Simulation summary

RuSeTe (space group P213) was studied in PET-MAD-S 1.6 (machine-learned potential), where its formation energy equals -0.45 eV/atom.
Within DFT (r2SCAN), Nb substituting for Pd in PdTe2 (space group P-3m1) (1 in 9) is found to have an electronic DOS in a window of about ±0.4 eV centered on the Fermi energy of 0.476 states/eV per atom.
Within hybrid DFT (HSE06), a Ge_{Cu} center in Pt2CuAl (space group P4/mmm) (1 out of 8) is found to have a ΔE_sub of 0.22 eV.
Within DFT (PBEsol), a neutral Se vacancy (site 3 of 8) in SnGeSe2 (space group Cm) (48-atom cell, from the pure elements) is found to have a formation enthalpy of 2.18 eV.
Within rev-vdW-DF2, IrGe2 (space group C2/m) (remark: doubtful) is found to have an electronic DOS in a window of about ±0.4 eV centered on the Fermi energy of 0.349 states/eV per atom.
A Si_{Mg}^0 center in MgLaAgSi2 (space group I-4m2) (supercell size: 25 atoms) was studied in MVS, where its electronic DOS in a window of about ±0.4 eV centered on the Fermi energy equals 0.374 states/eV per atom.
Within HSEsol, B2CS(110) (space group I-42d) (10.2 Å thin film) is found to have a calculated E_g (direct) of 1.935 eV.
Ni5CuAl4 (space group P4/mmm) was studied in HSEsol, where its calculated bandgap energy equals 0.00 eV.